Simulation summary

| formula | case | method | remark | result |
|---|---|---|---|---|
| amorphous SiO2 with 4.1 OH/nm² | reaction OH* + ethanedithiol → C2H5S2* + H2O (ethanedithiol = 1,2-ethanedithiol), 1.45 nm² cell, gas at 10 Pa | transition-state theory on rev-vdW-DF2//r2SCAN+rVV10 | this method missed its lab check on sticking probabilities; one patch of a glass that a learned potential made; the slab has a lower form | log10 of the net rate per site in s⁻¹, ignoring competing reactions (150 °C) -11.6; log10 of the net rate per site in s⁻¹, ignoring competing reactions (250 °C) -9.8; log10 of the net rate per site in s⁻¹, ignoring competing reactions (350 °C) -8.5; log10 of the net rate per site in s⁻¹, ignoring competing reactions (450 °C) -7.6 |
| bare Cu(111) | reaction HfCl4 → HfCl3* + Cl* at a full inhibitor layer of ethanol (bound by EtOH → C2H5O* + ½ H2; 4.7 per nm²), 1.48 nm² cell, gas at 10 Pa | transition-state theory on r2SCAN+rVV10 | not checked against measurements; from a constrained structure, not a true saddle; includes a rearrangement of the surface; the inhibitors move aside, over an unknown barrier; the top may be a constrained point on the way into the layer; with estimated vibrations | log10 of the net rate per site in s⁻¹, ignoring competing reactions (150 °C) 0.8; log10 of the net rate per site in s⁻¹, ignoring competing reactions (250 °C) 0.9; log10 of the net rate per site in s⁻¹, ignoring competing reactions (350 °C) 1.0 |
| amorphous Al2O3 with 7.2 OH/nm² | reaction [C3H4F3S]* + MoO2Cl2 → Cl* + [C3H4F3S]MoO2Cl at a full inhibitor layer of CF3C2H4SH (bound by CF3C2H4SH + OH* → C3H4SF3* + H2O; 2.7 per nm²), 1.11 nm² cell, gas at 10 Pa | transition-state theory on HSE06-D3(BJ)//r2SCAN+rVV10 | not checked against measurements; no saddle was found; one patch of a glass that a learned potential made; the products lie above the transition state; the slab has a lower form; with estimated vibrations | log10 of the net rate per site in s⁻¹, ignoring competing reactions (250 °C) 4.2; log10 of the net rate per site in s⁻¹, ignoring competing reactions (400 °C) 4.2; log10 of the net rate per site in s⁻¹, ignoring competing reactions (550 °C) 4.1 |
| TiN(111), with a full layer of O in the places of the next N, and H on one O in three, carrying the product of O-H* + MoO2Cl2 → O-MoO2Cl* + HCl | reaction MoO2Cl* + H2 → (MoO2Cl·H2)* (with its H-H bond parted), 0.93 nm² cell, gas at 10 Pa | transition-state theory on rev-vdW-DF2//r2SCAN+rVV10 | not checked against measurements; includes a surface proton's move; other bonds change too; with estimated vibrations | log10 of the net rate per site in s⁻¹, ignoring competing reactions (150 °C) -23.5; log10 of the net rate per site in s⁻¹, ignoring competing reactions (250 °C) -18.6; log10 of the net rate per site in s⁻¹, ignoring competing reactions (350 °C) -15.2; log10 of the net rate per site in s⁻¹, ignoring competing reactions (450 °C) -12.8 |
| amorphous HfO2 with 6.7 OH per nm² | reaction O-H* + Hf(MeCp)2Me2 → O-Hf(MeCp)2Me* + CH4 (Hf(MeCp)2Me2 = dimethylbis(methylcyclopentadienyl)hafnium) at a full inhibitor layer of bis(dimethylamino)dimethylsilane (bound by SiMe2(NMe2)2 + H* → SiC4H12N* + C2H7N; 1.7 per nm²), 1.19 nm² cell, gas at 10 Pa | transition-state theory on optB88-vdW//r2SCAN+rVV10 | not checked against measurements; crowded by its periodic images; one patch of a glass that a learned potential made; with estimated vibrations | log10 of the net rate per site in s⁻¹, ignoring competing reactions (150 °C) -13.7; log10 of the net rate per site in s⁻¹, ignoring competing reactions (250 °C) -11.7; log10 of the net rate per site in s⁻¹, ignoring competing reactions (350 °C) -10.3 |
| NH2/NH-terminated amorphous Si3N4 (4.3 NH2/nm², 4.3 NH/nm²) | reaction [C5HF6O2]* + MoO2Cl2 → Cl* + [C5HF6O2]MoO2Cl at a full inhibitor layer of hexafluoroacetylacetone (enol) (bound by Hhfac + NH2* → C5HO2F6* + NH3; 1.7 per nm²), 1.16 nm² cell, gas at 10 Pa | transition-state theory on optB88-vdW//r2SCAN+rVV10 | not checked against measurements; its edge-sharing tetrahedra may be unusually reactive; one patch of a glass that a learned potential made; the slab has a lower form; with estimated vibrations | log10 of the net rate per site in s⁻¹, ignoring competing reactions (250 °C) -13.1; log10 of the net rate per site in s⁻¹, ignoring competing reactions (400 °C) -10.4; log10 of the net rate per site in s⁻¹, ignoring competing reactions (550 °C) -8.7 |
| bare C54-TiSi2(001) slab | reaction Hf(NMe2)4 → Hf(NMe2)3* + NMe2* (Hf(NMe2)4 = tetrakis(dimethylamido)hafnium), 1.57 nm² cell, gas at 10 Pa | transition-state theory on optB88-vdW//r2SCAN+rVV10 | r2SCAN+rVV10 missed its lab check on sticking probabilities; the product can fall back, so it assumes a further step that takes 1 s; the slab has a lower form | log10 of the net rate per site in s⁻¹, ignoring competing reactions (150 °C) 2.1; log10 of the net rate per site in s⁻¹, ignoring competing reactions (250 °C) 1.9; log10 of the net rate per site in s⁻¹, ignoring competing reactions (350 °C) 1.8; log10 of the net rate per site in s⁻¹, ignoring competing reactions (450 °C) 1.7 |
| Cu2O(100) with 5.6×10¹⁴ cm⁻² bridging OH (copper native oxide model) | reaction O-H* + RuCpEt(CO)2 → O-RuEt(CO)2* + CpH (RuCpEt(CO)2 = dicarbonyl(cyclopentadienyl)(ethyl)ruthenium), 1.43 nm² cell, gas at 10 Pa | transition-state theory on HSE06-D3(BJ)//r2SCAN+rVV10 | r2SCAN+rVV10 missed its lab check on sticking probabilities; a higher saddle may lie on the way | log10 of the net rate per site in s⁻¹, ignoring competing reactions (150 °C) -10.6; log10 of the net rate per site in s⁻¹, ignoring competing reactions (250 °C) -8.9; log10 of the net rate per site in s⁻¹, ignoring competing reactions (350 °C) -7.7; log10 of the net rate per site in s⁻¹, ignoring competing reactions (450 °C) -6.9 |
| clean (110) facet of W | reaction imidazole → C3H3N2* + H* (by C-H scission), 1.13 nm² cell, gas at 10 Pa | transition-state theory on r2SCAN+rVV10 | this method missed its lab check on sticking probabilities; a lower path may exist; assumes that the H is carried off | log10 of the net rate per site in s⁻¹, ignoring competing reactions (150 °C) 2.7; log10 of the net rate per site in s⁻¹, ignoring competing reactions (250 °C) 4.3; log10 of the net rate per site in s⁻¹, ignoring competing reactions (350 °C) 4.4; log10 of the net rate per site in s⁻¹, ignoring competing reactions (450 °C) 4.4 |
| clean (110) facet of Mo | reaction MoO2Cl2 → MoO2Cl* + Cl* at a full inhibitor layer of diethyl sulfide (bound by Et2S → C2H5S* + C2H5*; 2.6 per nm²), 1.54 nm² cell, gas at 10 Pa | transition-state theory on r2SCAN+rVV10 | not checked against measurements; the inhibitors move aside, over an unknown barrier; the product can fall back, so it assumes a further step that takes 1 s; with estimated vibrations | log10 of the net rate per site in s⁻¹, ignoring competing reactions (250 °C) -5.3; log10 of the net rate per site in s⁻¹, ignoring competing reactions (400 °C) -4.1; log10 of the net rate per site in s⁻¹, ignoring competing reactions (550 °C) -3.4 |
| hydroxylated monoclinic ZrO2(-111), with 4.5 bridging OH per nm² | reaction O-H* + HfCl4 → O-HfCl3* + HCl at a full inhibitor layer of butanethiol (bound by BuSH + OH* → C4H9S* + H2O; 3.0 per nm²), less one molecule per cell,, 1.33 nm² cell, gas at 10 Pa | transition-state theory on r2SCAN+rVV10 | not checked against measurements; from a constrained structure, not a true saddle; the products lie above the transition state; with estimated vibrations | log10 of the net rate per site in s⁻¹, ignoring competing reactions (150 °C) -0.1; log10 of the net rate per site in s⁻¹, ignoring competing reactions (250 °C) 2.9; log10 of the net rate per site in s⁻¹, ignoring competing reactions (350 °C) 4.0 |
| clean (0001) facet of Co | reaction Ru(EtCp)2 → C14H17Ru* + H* (by C-H scission; Ru(EtCp)2 = bis(ethylcyclopentadienyl)ruthenium) at a full inhibitor layer of acetylacetone (enol) (bound by Hacac → C5H7O2* + ½ H2; 2.7 per nm²), less one molecule per cell,, 1.47 nm² cell, gas at 10 Pa | transition-state theory on rev-vdW-DF2//r2SCAN+rVV10 | not checked against measurements; an unconfirmed saddle; assumes that the H is carried off; the inhibitors move aside, over an unknown barrier; with estimated vibrations | log10 of the net rate per site in s⁻¹, ignoring competing reactions (150 °C) 0.5; log10 of the net rate per site in s⁻¹, ignoring competing reactions (250 °C) 0.1; log10 of the net rate per site in s⁻¹, ignoring competing reactions (350 °C) -0.1 |
| clean (0001) facet of Ru | reaction Ru(chd)(CO)3 → C9H7O3Ru* + H* (by C-H scission; Ru(chd)(CO)3 = tricarbonyl(1,3-cyclohexadiene)ruthenium) at a full inhibitor layer of 3-hexyne (bound by hexyne → C6H9* + ½ H2; 3.2 per nm²), less one molecule per cell,, 1.57 nm² cell, gas at 10 Pa | transition-state theory on r2SCAN+rVV10 | not checked against measurements; a product has no bond to the surface, and might desorb; assumes that the H is carried off; with estimated vibrations | log10 of the net rate per site in s⁻¹, ignoring competing reactions (150 °C) -11.3; log10 of the net rate per site in s⁻¹, ignoring competing reactions (250 °C) -9.9; log10 of the net rate per site in s⁻¹, ignoring competing reactions (350 °C) -8.9 |
| native oxide of tungsten, modeled as amorphous WO3 with 4.1 OH per nm² | reaction [C4H9O3P]H* + Ru(EtCp)2 → [C4H9O3P]Ru(EtCp)* + EtCpH (Ru(EtCp)2 = bis(ethylcyclopentadienyl)ruthenium) at a full inhibitor layer of butylphosphonic acid (bound by BuPO3H2 + OH* → PC4H10O3* + H2O; 1.4 per nm²), 1.46 nm² cell, gas at 10 Pa | transition-state theory on optB88-vdW//r2SCAN+rVV10 | not checked against measurements; its electronic state is in doubt; may be too low, as electrons probably enter the slab's coarsely sampled conduction band; one patch of a glass that a learned potential made; with estimated vibrations | log10 of the net rate per site in s⁻¹, ignoring competing reactions (150 °C) -15.7; log10 of the net rate per site in s⁻¹, ignoring competing reactions (250 °C) -12.1; log10 of the net rate per site in s⁻¹, ignoring competing reactions (350 °C) -10.2 |
| Si(110) covered by a monolayer of hydrogen (one atom bound to each uppermost Si) | reaction Si-H* + PH3 → Si-PH2* + H2, 1.25 nm² cell, gas at 10 Pa | transition-state theory on ωB97M-V//r2SCAN+rVV10 | r2SCAN+rVV10 missed its lab check on sticking probabilities; with estimated vibrations | log10 of the net rate per site in s⁻¹, ignoring competing reactions (150 °C) -26.2; log10 of the net rate per site in s⁻¹, ignoring competing reactions (250 °C) -20.9; log10 of the net rate per site in s⁻¹, ignoring competing reactions (350 °C) -17.2; log10 of the net rate per site in s⁻¹, ignoring competing reactions (450 °C) -14.5 |
| bare tetragonal W2N(001), of the β-Mo2N type | reaction MoO2Cl2 → MoO2Cl* + Cl*, 1.46 nm² cell, gas at 10 Pa | transition-state theory on r2SCAN+rVV10 | this method missed its lab check on sticking probabilities; a lower path may exist; the product can fall back, so it assumes a further step that takes 1 s; the product is barely a minimum; the slab has a lower form | log10 of the net rate per site in s⁻¹, ignoring competing reactions (150 °C) -4.5; log10 of the net rate per site in s⁻¹, ignoring competing reactions (250 °C) -3.5; log10 of the net rate per site in s⁻¹, ignoring competing reactions (350 °C) -2.9; log10 of the net rate per site in s⁻¹, ignoring competing reactions (450 °C) -2.4 |